Calculated properties

Crystal & Case & Theory & Remark & Result \\
\hline
the reaction Al(EtCp)I2* → AlI2* + (EtCp)* on Al/Co-terminated CoAl(110) & - & rev-vdW-DF2 & this method missed its lab check; a bond is so stretched that an adsorbate may be little more than its pieces; the program warned about an electronic state; the barrier may be far too high, as the path may not begin at the reactant's lowest pose & reaction barrier measured from the adsorbed reactant 1.33 eV \\
the reaction CH2CHCCH* → CH2CHCC* + H* on Mo(111) & - & rev-vdW-DF2 & this method missed its lab check & reaction barrier measured from the adsorbed reactant 0.37 eV; transition-state energy relative to the gas-phase reactant -3.72 eV \\
H-transfer step from adsorbed CH2CHCCH2 to the Ir(111) surface, CH2CHCCH2* → CH2CCHCH* + H* & - & optB88-vdW//rev-vdW-DF2 & the same calculation in rev-vdW-DF2 missed its lab check & reaction barrier measured from the adsorbed reactant 0.74 eV \\
reaction Mo(N(CH3)2)2* → Mo(CH3NCH2)(N(CH3)2)* + H* on Si-terminated tetragonal MoSi2(112) & - & r2SCAN+rVV10//rev-vdW-DF2 & the same calculation in rev-vdW-DF2 missed its lab check; the barrier may be too low, as DFT didn't follow the whole path & reaction barrier measured from the adsorbed reactant 0.71 eV \\
reaction Ru(PhEt)(chd)* → Ru(chd)* + PhEt* on Ru(0001) precovered with 5.0 H per nm² & 1.59 nm² cell, PhEt: ethylbenzene, chd: 1,3-cyclohexadiene & RPBE//rev-vdW-DF2 & the search may have missed a lower arrangement of the layer; the path may rise further; only an estimate, as no saddle converged; the reactant is unbound in this method, so this means little & reaction barrier measured from the adsorbed reactant 1.39 eV \\
AlBrCl3(ads) → AlBrCl2(ads) + Cl(ads) on Al-terminated Al3Ta(110) & - & rev-vdW-DF2 & this method missed its lab check & reaction barrier measured from the adsorbed reactant 0.04 eV \\
splitting of an adsorbed H2 molecule into 2 H adatoms on O-precovered Rh(111), O coverage 9.9 nm⁻² & surface cell area 1.01 nm² & RPBE//rev-vdW-DF2 & the layer rearranges into a higher form than its reference, and a lower one may exist; the search may have missed a lower arrangement of the layer; getting through the layer probably has a higher barrier & reaction barrier measured from the adsorbed reactant 0.71 eV; activation barrier for the back reaction starting from separately adsorbed products 0.45 eV; transition-state energy relative to the gas-phase reactant 0.72 eV \\
the reaction CH3CHCH* → CH3CCH* + H* on Hf/N-terminated HfN(100) & - & rev-vdW-DF2 & this method missed its lab check; the program warned about an electronic state & reaction barrier measured from the adsorbed reactant 1.02 eV \\